We ran r2SCAN+rVV10 on CsDyZnTe3 (space group Cmcm) and found that its electron DOS mass m_de is 1.2 mₑ, its effective DOS N_c (T = 300 K) is 3.2e+19 cm⁻³, its gap to the next-higher conduction band is 0.23 eV, its hole mass is 0.45 mₑ, its hole DOS mass m_dh is 0.74 mₑ and its N_V (300 K) is 1.6e+19 cm⁻³. When Ba6PS2I3 (space group C2/m) is calculated with r2SCAN+rVV10, the mean atomic volume is 37.5 Å3/atom. When CsYPuI6 (space group P312) is calculated with r2SCAN+rVV10, the m* of holes parallel to the (001) plane is 36 mₑ. When CuAuZnAl (space group F-43m) is calculated with r2SCAN, the modulus of elasticity in shear is 27.3 GPa, the Young's modulus is 76.9 GPa, the Poisson's coefficient ν is 0.41, the crystallographic density D_x is 10.2 g cm⁻³, the inverse volume compressibility is 140 GPa and the elastic anisotropy (universal index) is 28.